First-principles data

Compound & Case & Theory & Remark & 0 K thermochemical threshold energy [eV] \\
\hline
electron-impact cracking of WOF gas to WF⁺ + O + 2e⁻ & - & ωB97M-V//ωB97X-D3(BJ) & not checked against measurements & 15.60 \\
gas-phase dissociative electron attachment e⁻ + TiCl3(NHMe) → TiCl3⁻ + NHMe & - & r2SCAN-D4//ωB97X-D3(BJ) & not checked against measurements & 1.50 \\
dissociative attachment process e + SiH₃(NCO) → H + SiH₂(NCO)⁻ in the gas phase & - & PBE0-D3(BJ)//ωB97X-D3(BJ) & not checked against measurements & 1.92 \\
gas-phase dissociative electron attachment e⁻ + CuCl(NMe3) → Cu(NMe3)⁻ (as loosely held pieces) + Cl & - & PBE0-D3(BJ)//ωB97X-D3(BJ) & not checked against measurements & 4.22 \\
electron-impact cracking of HOCO gas to CO₂⁺ + H + 2e⁻ & parent molecule: hydroxyformyl radical & CCSD(T)//ωB97X-D3(BJ) & not checked against measurements & 13.68 \\
the gas-phase dissociative electron attachment e⁻ + AlMe2I → AlMeI + CH3⁻ & - & r2SCAN-D4//ωB97X-D3(BJ) & not checked against measurements & 3.33 \\
gas-phase dissociative electron attachment e⁻ + SiH(OMe) → SiH⁻ + OCH3 & - & PBE0-D3(BJ)//ωB97X-D3(BJ) & not checked against measurements & 3.07 \\
the gas-phase dissociative ionization e⁻ + SiCl2(OSiMe3) → SiCl(OSiMe3) + Cl⁺ + 2 e⁻ & - & B2GP-PLYP-D3(BJ)//ωB97X-D3(BJ) & not checked against measurements & 15.67 \\
gas-phase dissociative electron attachment e⁻ + GaH(OMe)2 → Ga(OMe)2⁻ + H & - & B2GP-PLYP-D3(BJ)//ωB97X-D3(BJ) & not checked against measurements & 1.19 \\
reaction Re(OH)₃(g) + e⁻ → Re(OH)₂⁺(g) + OH(g) + 2e⁻ & - & r2SCAN-D4//ωB97X-D3(BJ) & not checked against measurements; includes a large, rough spin-orbit shift; a ground state's spin is unsure & 11.74 \\
gas-phase DEA channel AlCl₂(NiPr₂) + e⁻ → AlCl₂ + NiPr₂⁻ & - & B2GP-PLYP-D3(BJ)//ωB97X-D3(BJ) & not checked against measurements & 3.23 \\
the gas-phase dissociative ionization e⁻ + 1-C4F8 → CF3CFCFCF2⁺ + F + 2 e⁻ & parent molecule: octafluoro-1-butene & ωB97M-V//ωB97X-D3(BJ) & - & 12.88 \\
electron-impact cracking of AsClBr₂ gas to AsBr₂⁺ + Cl + 2e⁻ & - & r2SCAN-D4//ωB97X-D3(BJ) & not checked against measurements & 11.51 \\
gas-phase dissociative ionization e⁻ + Sn(allyl)Me3 → SnMe3⁺ + allyl + 2 e⁻ & - & PBE0-D3(BJ)//ωB97X-D3(BJ) & not checked against measurements & 8.52 \\
the gas-phase ion-pair formation e⁻ + In(SH) → In⁺ + SH⁻ + e⁻ & - & r2SCAN-D4//ωB97X-D3(BJ) & not checked against measurements & 6.91 \\
electron-impact cracking of GaF₂I gas to GaF₂⁺ + I + 2e⁻ & - & PBE0-D3(BJ)//ωB97X-D3(BJ) & not checked against measurements & 12.22 \\
gas-phase dissociative electron attachment e⁻ + HfEtCl3 → HfEtCl2 + Cl⁻ & - & PBE0-D3(BJ)//ωB97X-D3(BJ) & not checked against measurements & 1.87 \\
gas-phase dissociative electron attachment e⁻ + SiHMe3 → SiHMe2 + CH3⁻ & - & r2SCAN-D4//ωB97X-D3(BJ) & not checked against measurements & 3.70 \\
gas-phase dissociative ionization e⁻ + Fe(OH)(Me-amd) → Fe(OH)⁺ + Me-amd + 2 e⁻ & Me-amd: N,N'-dimethylacetamidinato & ωB97M-V//ωB97X-D3(BJ) & not checked against measurements & 11.61 \\
electron-induced ion-pair dissociation of gaseous Ni(CO)(PF₃) into CO⁺ and Ni(PF₃)⁻ & - & PBE0-D3(BJ)//ωB97X-D3(BJ) & not checked against measurements & 15.09 \\
the gas-phase dissociative ionization e⁻ + n-C4H10 → nPr + CH3⁺ + 2 e⁻ & parent molecule: butane & r2SCAN-D4//ωB97X-D3(BJ) & - & 13.53 \\
electron-induced heterolytic cleavage of gas-phase TaBr into the Ta cation and the Br anion & - & r2SCAN-D4//ωB97X-D3(BJ) & not checked against measurements; includes a large, rough spin-orbit shift; a ground state's spin is unsure; an atom's spin-orbit lowering may be too small & 7.68 \\
the gas-phase dissociative ionization e⁻ + CoF(CO)2 → Co(CO)2⁺ + F + 2 e⁻ & - & r2SCAN-D4//ωB97X-D3(BJ) & not checked against measurements & 12.04 \\
gas-phase ion-pair formation e⁻ + AlMe2Et → AlMeEt⁺ + CH3⁻ + e⁻ & - & PBE0-D3(BJ)//ωB97X-D3(BJ) & not checked against measurements & 9.57 \\
gas-phase dissociative electron attachment e⁻ + ZnMe(OiPr) → ZnMe + OiPr⁻ & - & PBE0-D3(BJ)//ωB97X-D3(BJ) & not checked against measurements & 1.99 \\
dipolar dissociation (DD) channel e + GaCl₂(OCH₂CF₃) → Cl⁻ + [GaCl(OCH₂CF₃)]⁺ + e (gas phase, rearranged cation) & - & r2SCAN-D4//ωB97X-D3(BJ) & not checked against measurements & 8.21 \\
electron-impact cracking of IrO(OH)₂ gas to Ir(OH)₂⁺ + O + 2e⁻ & - & PBE0-D3(BJ)//ωB97X-D3(BJ) & not checked against measurements; includes a large, rough spin-orbit shift & 13.42 \\
electron-attachment-induced CO loss from gas-phase W(C₂H₄)(CO)₅ giving W(C₂H₄)(CO)₄⁻ & - & r2SCAN-D4//ωB97X-D3(BJ) & not checked against measurements & -0.14 \\
electron-impact cracking of GeF₂Br gas to GeF₂⁺ + Br + 2e⁻ & - & ωB97M-V//ωB97X-D3(BJ) & not checked against measurements & 12.48 \\
gas-phase dissociative ionization e⁻ + Al(NMe2)2 → Al(NMe2) + NMe2⁺ + 2 e⁻ & - & ωB97M-V//ωB97X-D3(BJ) & not checked against measurements; a ground state's spin is unsure; the ion is taken intact, though it has a lower isomer & 10.62 \\
gas-phase ion-pair formation e⁻ + Mg(thd) → Mg⁺ + thd⁻ + e⁻ & thd: 2,2,6,6-tetramethyl-3,5-heptanedionato & PBE0-D3(BJ)//ωB97X-D3(BJ) & not checked against measurements & 8.23 \\
electron-impact cracking of SnCl(OH)₂ gas to Sn(OH)₂⁺ + Cl + 2e⁻ & - & CCSD(T)//ωB97X-D3(BJ) & not checked against measurements & 11.31 \\